| Formula | Symmetry | Case | Method | Remark | Result |
|---|---|---|---|---|---|
| α-Al2O3 | R-3c | C on Al's site next to C on O's site | HSE06 hybrid DFT | the host may rearrange around C_Al–C_O(+7); C_Al–C_O(+7) may not be converged; a level of C_Al–C_O may be missing | metastable (+7/+6) charge transition level above the VBM 3.07 eV; metastable (+7/+6) charge transition level below the CBM 5.04 eV |
| X1-LSO | - | interstitial Si (Si_i) | r²SCAN with HSE06 band edges | - | (0/-1) charge transition level above the VBM 4.86 eV; (0/-1) charge transition level below the CBM 1.49 eV; (-1/-2) charge transition level above the VBM 4.88 eV; (-1/-2) charge transition level below the CBM 1.46 eV |
| InGaZnO4 (IGZO) | P2/m | In-site Sn complexed with a Zn-on-Ga antisite (Sn_In–Zn_Ga), an ordered alloy | HSE06 hybrid DFT | - | complex binding energy (Fermi energy at the valence band edge, positive = bound) 0.02 eV; complex binding energy (Fermi energy at mid-gap, positive = bound) 0.32 eV; complex binding energy (Fermi energy at the conduction band edge, positive = bound) 0.32 eV; complex binding energy (neutral pair from neutral constituents, positive = bound) 2.70 eV |
| anhydrite (CaSO4) | Cmcm | La on Ca's site | r²SCAN with HSE06 band edges | - | (+1/-1) charge transition level above the VBM 5.21 eV; (+1/-1) charge transition level below the CBM 2.88 eV; (-1/-3) charge transition level above the VBM 6.00 eV; (-1/-3) charge transition level below the CBM 2.09 eV |